formula & symmetry & functional & remark & magnetic moment [μ_B/atom] \\
\hline
rhombohedral BiSc$_3$O$_6$ & R$\bar{3}$m, rhombohedral & r2SCAN+rVV10 & - & 0.0 \\
tetragonal AlTiS$_3$ & I4$_1$/amd, tetragonal & r2SCAN+U+rVV10 & - & 0.0 \\
rhombohedral MgPNS$_2$ & R$\bar{3}$, rhombohedral & r2SCAN+rVV10 & - & 0.0 \\
orthorhombic CaSc$_2$O$_4$ & Pnma, orthorhombic & r2SCAN+rVV10 & - & 0.0 \\
orthorhombic Al$_2$RuO$_6$ & Pbcn, orthorhombic & r²SCAN & - & 0.2 \\
tetragonal VGaSi$_2$ & P4/nmm, tetragonal & r²SCAN & - & 0.0 \\
monoclinic Sr$_5$Sn$_2$Ge & P2$_1$/c, monoclinic & r²SCAN & - & 0.0 \\
trigonal Mg$_3$SnP$_2$Se$_2$ & P3m1, trigonal & r2SCAN+rVV10 & - & 0.0 \\
rhombohedral NaSn & R$\bar{3}$m, rhombohedral & r²SCAN & - & 0.0 \\
tellurite (TeO$_2$) & - & r2SCAN+D4 & - & 0.0 \\
NaAl(CO3)2·10H2O & P-1 & r2SCAN+rVV10 & - & 0.0 \\
tetragonal Cu$_2$SiO$_4$ & I4$_1$/amd, tetragonal & r2SCAN+U & - & 0.0 \\
YFeSc2O6 & Pc & r2SCAN+U & - & 0.0 \\
cubic Cu$_2$ZnO$_4$ & Fd$\bar{3}$m, cubic & HSE & - & 0.6 \\
orthorhombic La$_4$NiSb$_5$ & Pmm2, orthorhombic & r2SCAN+rVV10 & - & 0.0 \\
VBSeS3 & C2/m & r2SCAN+rVV10 & the magnetic order is undecided & 0.0 \\
ErFe4Si2 (erbium iron silicide) & Pnnm, #58 & r²SCAN & 4f moments left out; the magnetic order is undecided & 1.3 \\
YZn11 & Pm-3m & GGA-PBEsol & - & 0.0 \\
hexagonal W$_2$Co$_3$Be & P6$_3$/mmc, hexagonal & r²SCAN & - & 1.0 \\
Fe4Ge3 & P-4m2 & r²SCAN & the magnetic order is undecided & 1.5 \\
tetragonal Li$_6$MnO$_4$ & P4$_2$/nmc, tetragonal & HSE & - & 0.0 \\
rhombohedral YNbCo & R$\bar{3}$m, rhombohedral & r²SCAN & - & 0.0 \\
rhombohedral Li$_4$O$_3$ & R$\bar{3}$m, rhombohedral & r²SCAN & - & 0.0 \\
YTiNi & P4/nmm & r²SCAN & - & 0.0 \\
monoclinic Sr$_2$MoO$_4$ & P2$_1$/c, monoclinic & r2SCAN+U & - & 0.3 \\
trigonal PtHfTeSe$_6$ & P$\bar{3}$m1, trigonal & r2SCAN+rVV10 & - & 0.0 \\
YIn3O3 & I4132 & r²SCAN & - & 0.0 \\
rhombohedral CrPd$_5$Ag$_4$ & R$\bar{3}$m, rhombohedral & r²SCAN & - & 0.0 \\
tetragonal NiHf$_2$N$_2$ & I4/mmm, tetragonal & r²SCAN & - & 0.0 \\
hexagonal AcPtBi & P6$_3$/mmc, hexagonal & r²SCAN & - & 0.0 \\
hexagonal LaPd$_3$ & P6$_3$/mmc, hexagonal & r²SCAN & - & 0.0 \\
trigonal SrBiRuO$_6$ & P312, trigonal & HSE & - & 0.0 \\